{"compound": "La2RhAl4Ge2", "space_group": "I4/mmm", "method": "PBEsol", "bulk modulus [GPa]": 86}
{"compound": "MnCu2SO6", "space_group": "R3", "method": "CHGNet 0.3.0 (machine-learned potential)", "volume [Å³/atom]": 9.9}
{"compound": "beta-GaS", "space_group": "P63/mmc", "system": "at 1 GPa", "method": "HSE06+D3", "lattice constant a [Å]": 3.568, "lattice constant c [Å]": 15.38, "density [g/cm³]": 3.987, "mean distance to the nearest neighbour [Å]": 2.320, "shortest distance from S to its first shell of neighbours [Å]": 2.320, "longest distance from S to its first shell of neighbours [Å]": 2.320, "measured": "GaS (P63/mmc) at ambient pressure: a = 3.59 Å, density 3910 kg/m³"}
{"compound": "TiTaIrNi5", "space_group": "Pmm2", "system": "biaxial ε_∥ = -1%, (010) plane", "method": "HSE12", "computed band gap [eV]": 0.00}
{"compound": "NbPt5Zn2", "space_group": "I4/mmm", "method": "r2SCAN", "energy of formation [eV/atom]": -0.66}
{"compound": "Co4SiGe", "space_group": "Pmc21", "method": "MACE-MPA-0 (machine-learned potential)", "bulk modulus [GPa]": 215}
{"compound": "W3S2Se4", "space_group": "P3m1", "system": "uniaxial strain ε = +0.5% along [11-20]", "method": "optB88-vdW", "computed smallest direct gap [eV]": 0.924}
{"compound": "Ti5Co3", "space_group": "P4/mmm", "method": "r2SCAN", "density of states within about 0.2 eV of the Fermi level [states/eV per atom]": 0.686, "spin polarisation near the Fermi level [%]": 16.10, "largest spin moment on one atom [μB]": 1.340}
{"compound": "CaC2N2S2", "space_group": "C2/c", "method": "B3LYP", "computed smallest direct gap [eV]": 5.115}
{"compound": "CuGaCl4", "space_group": "P-1", "method": "HSE06+D3(BJ)", "computed smallest direct gap [eV]": 3.578}
{"compound": "TiZrVTe6", "space_group": "Cm", "system": "biaxial ε_∥ = +0.8%, (001) plane", "method": "rVV10", "density of states within about 0.2 eV of the Fermi level [states/eV per atom]": 0.641, "spin polarisation near the Fermi level [%]": 60.27, "largest spin moment on one atom [μB]": 1.598, "energy relative to the unstrained cell [meV/atom]": 0.817, "mean in-plane stress, positive in tension [GPa]": 0.506}
{"compound": "Pb5CdSn2Te8", "space_group": "Cm", "method": "PET-OMat-S (machine-learned potential)", "volume [Å³/atom]": 34.0}
{"compound": "Sr2Ir4CuSb3", "space_group": "P-4m2", "method": "HSE06", "remark": "doubtful: it includes the strain energy of another functional's geometry", "energy of formation [eV/atom]": -0.54}
{"compound": "CsRbIrCl4Br2", "space_group": "I-4m2", "system": "+2.4% biaxial strain in the (001) plane", "method": "optB88-vdW", "remark": "doubtful: the smearing may have much effect on the result", "net moment [μB/atom]": 0.00}
{"compound": "Y4PbPTe2", "space_group": "Imma", "method": "HSE03", "computed band gap [eV]": 0.00}
{"compound": "HgMgSeTe", "space_group": "Pmn2_1", "method": "PBEsol", "energy of formation [eV/atom]": -0.62}